First-principles data

With derived from diffusion Monte Carlo on cohesion (with LDA's fixed nodes) and from the RPA on formation and cohesion (on r2SCAN's orbitals), we obtain for 2H-SiC a shortfall of the RPA's cohesive energy of 0.38 eV per atom.
With derived from diffusion Monte Carlo on cohesion (with LDA's fixed nodes) and from the RPA on formation and cohesion (on r2SCAN's orbitals), we obtain for ordered BeTe$_{0.6}$Se$_{0.4}$ (I-4m2, No. 119) a shortfall of the RPA's cohesive energy of 0.15 eV per atom.
With derived from diffusion Monte Carlo on cohesion (with LDA's fixed nodes) and from the RPA on formation and cohesion (on r2SCAN's orbitals), we obtain for alarsite (AlAsO$_{4}$) a shortfall of the RPA's cohesive energy of 0.30 eV per atom.
Calculations on rhombohedral Al4C3 (R-3m) with derived from diffusion Monte Carlo on cohesion (with LDA's fixed nodes) and from the RPA on formation and cohesion (on r2SCAN's orbitals) yield a shortfall of the RPA's cohesive energy of 0.31 eV per atom.
With derived from diffusion Monte Carlo on cohesion (with LDA's fixed nodes) and from the RPA on formation and cohesion (on r2SCAN's orbitals), we obtain for AlOI (Pca21) a shortfall of the RPA's cohesive energy of 0.23 eV per atom.
Calculations on SbB3O6 (C2) with derived from diffusion Monte Carlo on cohesion (with LDA's fixed nodes) and from the RPA on formation and cohesion (on r2SCAN's orbitals) yield a shortfall of the RPA's cohesive energy of 0.30 eV per atom.